Computed values

## ZrTiCo2As2 in No. 115
HSE03 results
calculated min. direct gap: 1.591 eV

## Si7C4Ge3 in No. 160, at 6 GPa
rSCAN results
calculated bandgap energy: 0.00 eV